Computed values

At the r2SCAN+U+rVV10 level, Br4 Co1 Na1 Rb1 (P21/m) shows an average Bader volume of Rb of 28.9 Å3, an average Bader volume of Na of 10.4 Å3, an average Bader volume of Co of 13.5 Å3 and an average Bader volume of Br of 40.9 Å3.
According to r²SCAN, Rh3 Sc4 (R-3m) has an average Bader volume of Sc of 11.6 Å3 and an average Bader volume of Rh of 27.9 Å3.
At the r²SCAN level, Bi2 K1 O6 Sb1 (R3) shows an absolute value of eQV_zz/h at the antimony nucleus of 24.0 MHz and a highest Sb NQR frequency of 7.19 MHz.
According to r²SCAN, Y1 Zn1 (Pnma) has a nearest-neighbour Zn–Zn distance of 2.79 Å and a shortest Y–Zn bond length of 3.01 Å.